Simulation summary

compound; symmetry; method; remark; ΔE_mix vs. C2/m PdPt6 and C2/m PdFe6 [meV atom⁻¹]
PdFePt5; Cm; EAM (force field); doubtful: the cell and its end members may not have kept one structure; -135.5
PdFe4Pt2; Cm; SCAN+rVV10; doubtful: it includes the strain energy of another functional's geometry; -235.9